{"formula": "monoclinic MnLiNaI2Br2", "sg": "C2, #5", "xc": "vdW-DF-C09", "magnetic moment [μ_B/atom]": 0.71}
{"formula": "tetragonal IrNi2Co", "sg": "P4/mmm, #123", "xc": "rMGGAC", "magnetic moment [μ_B/atom]": 1.19}
{"formula": "tetragonal Al4Co3Mn", "sg": "P4/mmm, #123", "xc": "r2SCAN meta-GGA", "remark": "doubtful", "magnetic moment [μ_B/atom]": 0.22}
{"formula": "Fe5O8", "case": "(110) film, about 10 Å thick, with Se for the outermost O", "xc": "r2SCAN meta-GGA", "magnetic moment [μ_B/atom]": 1.54}
{"formula": "tetragonal Fe4DySi2", "sg": "P42/mnm, #136", "xc": "DFT (PBEsol)", "magnetic moment [μ_B/atom]": 1.21}
{"formula": "trigonal Ni3Pt2Co", "sg": "P3m1, #156", "xc": "DFT (PBEsol)", "magnetic moment [μ_B/atom]": 0.73}
{"formula": "CsMnBiCl6", "sg": "P312", "case": "(11-20) surface, 13.7 Å film", "xc": "r²SCAN+rVV10", "magnetic moment [μ_B/atom]": 0.56}
{"formula": "MnPt4Zn3", "sg": "Pmmm", "xc": "r2SCAN meta-GGA", "magnetic moment [μ_B/atom]": 0.58}
{"formula": "tetragonal Pt6IrFe(100) surface", "sg": "I4/mmm, #139", "case": "5.8 Å thick layer", "xc": "r2SCAN meta-GGA", "magnetic moment [μ_B/atom]": 0.59}
{"formula": "rhombohedral CuFeO3(0001) surface", "sg": "R-3, #148", "case": "4.5 Å thick layer", "xc": "r²SCAN+rVV10", "remark": "not the ground state", "magnetic moment [μ_B/atom]": 0.60}
{"formula": "orthorhombic Zr2Pd3CoSi4", "sg": "C222, #21", "xc": "DFT (PBEsol)", "magnetic moment [μ_B/atom]": 0.08}
{"formula": "orthorhombic vanadyl dibromide", "sg": "Immm, #71", "case": "atomically thin sheet, 3L", "xc": "rVV10", "magnetic moment [μ_B/atom]": 0.25}
{"formula": "LaIr2O6", "sg": "P-31m", "xc": "HSE06 hybrid DFT", "magnetic moment [μ_B/atom]": 0.33}
{"formula": "MnGaSn", "case": "(001) film, about 12 Å thick", "xc": "HSE06 hybrid DFT", "magnetic moment [μ_B/atom]": 1.20}
{"formula": "TiCu3", "sg": "Pm-3m", "xc": "DFT-LDA", "magnetic moment [μ_B/atom]": 0.16}
{"formula": "monoclinic Fe2NiSe4(110) surface", "sg": "C2/m, #12", "case": "9.9 Å thick layer", "xc": "DFT (PBEsol)", "magnetic moment [μ_B/atom]": 0.33}
{"formula": "Ti2CrCo", "sg": "P4/mmm", "case": "(110) surface, 10.4 Å film", "xc": "DFT (PBEsol)", "magnetic moment [μ_B/atom]": 0.36}
{"formula": "monoclinic Y3NdS6(100) surface", "sg": "P21/m, #11", "case": "10.3 Å thick layer", "xc": "MS0", "magnetic moment [μ_B/atom]": 0.30}
{"formula": "trigonal CoFe5(11-20) surface", "sg": "P-3m1, #164", "case": "7.9 Å thick layer", "xc": "HSE12s", "magnetic moment [μ_B/atom]": 2.82}
{"formula": "Y2MnGa3", "sg": "P63/mmc", "case": "(10-10) surface, 14.3 Å film", "xc": "HSEsol", "magnetic moment [μ_B/atom]": 0.63}
{"formula": "monoclinic Li3SbNi2O6(010) surface", "sg": "C2/m, #12", "case": "8.9 Å thick layer", "xc": "LDA+U", "magnetic moment [μ_B/atom]": 0.33}
{"formula": "ZnVO3", "sg": "Cmcm", "case": "(010) surface, 5.1 Å film", "xc": "r2SCAN meta-GGA", "magnetic moment [μ_B/atom]": 0.20}
{"formula": "MgTiAu4", "case": "(010) film, about 9 Å thick ({001} on the underlying tetragonal axes), with Cu for the outermost Au", "xc": "WC", "magnetic moment [μ_B/atom]": 0.25}
{"formula": "tetragonal NiPt4Co3(100) surface", "sg": "I4/mmm, #139", "case": "7.5 Å thick layer", "xc": "HISS", "magnetic moment [μ_B/atom]": 1.24}